PBEsol on HSE06 geometries gives interstitial O (charge 0; 6.2 Å into the amorphous InGaZnO4 from the interface; nearest its centre are O at 0.0 Å, Zn at 1.9 Å and Zn at 2.0 Å) in a stack of amorphous SiO2 on amorphous InGaZnO4 (remark: atoms' shifts narrowly missed their lab check; one small model of the interface; includes a wider rearrangement of the stack; atoms move off their sites) an initial-state O 1s binding-energy shift caused by the defect (one atom 3.3 Å from the defect's centre, the lower in value of 2 sorts there) of -0.12 eV and an initial-state O 1s binding-energy shift caused by the defect (one atom 3.3 Å from the defect's centre, the higher in value of 2 sorts there) of -0.05 eV.

r2SCAN+rVV10 predicts that the reaction Sn(NMe2)4 → Sn(NMe2)3* + NMe2* (dissociative adsorption) on clean anatase TiO$_2$(101) (computational cell spanning 1.16 nm^2) has a length of the new Sn-O bond in the product of 2.00 Å and a length of the new N-Ti bond in the product of 1.93 Å.

HSE06 hybrid DFT gives the $\mathrm{Ag_{Al}}$ defect in Al$_7$BN$_8$ (Cm) (ordered alloy, Wyckoff position 4b, coordinated by 4 N at an average distance of 1.90 Å) (remark: less sure for a partly filled d or f shell; the host's gap may be too narrow) a transition level above valence band (+2/0) of 1.24 eV, a transition level below conduction band (+2/0) of 3.81 eV, a transition level above valence band (0/-1) of 1.69 eV, a transition level below conduction band (0/-1) of 3.36 eV, a transition level above valence band (-1/-2) of 2.20 eV and a transition level below conduction band (-1/-2) of 2.84 eV.

r2SCAN on HSE06 geometries predicts that a nearest-neighbor $\mathrm{P_{Si}}$–$\mathrm{F_{O}}$ pair in zircon-type ZrSiO$_4$ (charge -1, spin 1/2, about C1 symmetry, nucleus: O with 1 Si at 1.62 Å and 2 Zr at 2.21 to 2.24 Å, 5.65 Å from the atom with the most spin) (remark: this charge is never the stable one; in a test radical the isotropic part was over 25% off the all-electron value) has an isotropic ¹⁷O hyperfine coupling a of -8.61 MHz and an axial ¹⁷O hyperfine coupling b (A∥ = a + 2b) of -0.62 MHz.